Simulation summary

Formula; Space group; Case; Functional; Remark; Result
Y3Co7Ir2 intermetallic; R-3m; -; PBEsol; -; "near-Fermi-level density of states (DOS, window half-width ≈ 0.4 eV) 1.430 states/eV per atom; degree of spin polarisation around E_F -32.84 %; largest atomic spin magnetic moment 1.220 μB"
calcium lithium arsenide CaLi4As2; R-3m; -; WC; -; calculated bandgap 0.92 eV
Ti4RuCo4Ni; P4/mmm; -; PBEsol; -; volume 12.4 Å3/atom
AgFe2SbTe4; I-42m; -; LDA; not the ground state; magnetic moment 0.82 μ_B/atom
Ti3Cr2; R-3m; -; HSE06; -; near-Fermi-level density of states (DOS, window half-width ≈ 0.2 eV) 0.378 states/eV per atom
nickel lutetium sulfide NiLu2S4; Fd-3m; -; PBEsol+DMFT; not the ground state; calculated bandgap 0.00 eV
α-NbPt3; -; -0.5% biaxial strain in the (100) plane; TM; -; near-Fermi-level density of states (DOS, window half-width ≈ 0.2 eV) 0.601 states/eV per atom
HgZnSSe; Cm; -; HSE06; -; volume 24.5 Å3/atom